compound  space group  system  theory  calculated band gap [eV]  experimental value
SnPtS₄  C2/m  +1.5% equibiaxial strain in (001)  GW (G0W0@PBE)  1.4  -
GeZnSSe  Pmm2  -  HSEsol  0.0  -
Rb₂Sn₂O₃  R-3m  -  PBE  1.2  -
T-YTaO₄  -  -  GW (G0W0@PBE)  6.1  YTaO4 (phase not stated): optical gap = 5.1 eV (absorbance spectrum)
ScInN2  P4/mmm  -  r2SCAN0  2.7  -
Bi₂Sb₂Se₃Te₃  -  2D form  HSE06  1.2  -
CoCu  P-6m2  +2.25% biaxial strain in the (10-10) plane  LDA (VWN)  0.0  -
In₂GaAl₂P₅  Cm  -2% equibiaxial strain in (010)  WC  1.4  -
In₄P₃Sb  P3m1  constrained to the In₄As₃Sb lattice  HSE06+D3(BJ)-ATM  0.0  -
CdSnMgO₃  Pmm2  -  r2SCAN  0.8  -
Sc2InGaO6  P-3m1  +3% uniaxial strain along [11-20]  PBEsol  1.9  -
Ge₃Si₅  P3m1  -  GW (G0W0@PBE)  0.8  -